First-principles data

| crystal | space group | system | method | result |
|---|---|---|---|---|
| tetragonal NiAuYGe2 | I-4m2, #119 | - | HSE03 | density of states within about 0.2 eV of the Fermi level 0.315 states/eV per atom |
| trigonal GaPd3Mg2 | P-3m1, #164 | - | r2SCAN+SOC | density of states within about 0.2 eV of the Fermi level 0.371 states/eV per atom |
| orthorhombic CdZn2O3 | Immm, #71 | - | PBEsol+U | density of states within about 0.2 eV of the Fermi level 0.091 states/eV per atom |
| tetragonal Ga2PdRu | P4/mmm, #123 | - | hybrid DFT (HSE06) | density of states within about 0.2 eV of the Fermi level 0.225 states/eV per atom |
| rhombohedral Ga2CuLa | R-3m, #166 | - | DFT (r2SCAN) | density of states within about 0.2 eV of the Fermi level 0.466 states/eV per atom; mean Fermi velocity 5.440 10⁵ m/s |
| orthorhombic RhIr2 | Immm, #71 | on the lattice of Ir2Ni | DFT (r2SCAN) | density of states within about 0.2 eV of the Fermi level 0.858 states/eV per atom; mean Fermi velocity 6.001 10⁵ m/s |
| rhombohedral In2NiCo2 | R3m, #160 | - | r2SCAN+rVV10 | density of states within about 0.2 eV of the Fermi level 0.602 states/eV per atom; spin polarisation near the Fermi level -55.76 %; largest spin moment on one atom 1.850 μB |
| hexagonal Al2In3Ta3 | P-62m, #189 | - | MN12-SX | density of states within about 0.2 eV of the Fermi level 0.320 states/eV per atom |
| monoclinic VCu2TeS3 | Cm, #8 | - | DFT-LDA | density of states within about 0.2 eV of the Fermi level 0.554 states/eV per atom |
| rhombohedral Cd2LaMg | R-3m, #166 | on the lattice of MgLaAg2 | MS-B86bl | density of states within about 0.2 eV of the Fermi level 0.533 states/eV per atom; mean Fermi velocity 5.484 10⁵ m/s |
| LaPt2Sn2 | I4/mmm | - | DFT (r2SCAN) | density of states within about 0.2 eV of the Fermi level 0.401 states/eV per atom; Drude plasma energy (mean over directions) 5.388 eV; Drude plasma energy (in the basal plane) 6.090 eV; resistivity times mean free path, ρλ (mean over directions) 13.93 10⁻¹⁶ Ω m²; resistivity times mean free path, ρλ (in the basal plane) 10.92 10⁻¹⁶ Ω m²; resistivity times mean free path, ρλ (along c) 30.99 10⁻¹⁶ Ω m² |
| orthorhombic Ag3Ir | Cmmm, #65 | on the lattice of IrRh3 | hybrid DFT (HSE06) | density of states within about 0.2 eV of the Fermi level 0.485 states/eV per atom; mean Fermi velocity 5.412 10⁵ m/s |
| rhombohedral ordered LuTe0.5S0.5 | R-3m, #166 | - | optB88-vdW | density of states within about 0.2 eV of the Fermi level 0.361 states/eV per atom; mean Fermi velocity 3.671 10⁵ m/s |
| tetragonal ordered Cd0.5Mg0.5Te | P4/mmm, #123 | - | DFT (PBEsol) | density of states within about 0.2 eV of the Fermi level 0.332 states/eV per atom; mean Fermi velocity 4.139 10⁵ m/s |
| tetragonal Ga2CuPd4Y | P4/mmm, #123 | - | DFT (PBEsol) | density of states within about 0.2 eV of the Fermi level 0.528 states/eV per atom |
| cubic NiIrNbMg | F-43m, #216 | - | hybrid DFT (HSE06) | density of states within about 0.2 eV of the Fermi level 0.544 states/eV per atom; mean Fermi velocity 4.557 10⁵ m/s |